Calculated properties

Bi4Sb2Se3 [P-3m1, trigonal] by TASK → calculated smallest direct gap 0.959 eV